Computed values

crystal, space group, case, functional, thermal-conductivity-weighted median phonon lifetime [ps]
Sr10P6O24S, P-3, at T = 300 K, r2SCAN, 3.4
Na2CaP4O12, P4/nbm, at 300 K, r2SCAN, 2.8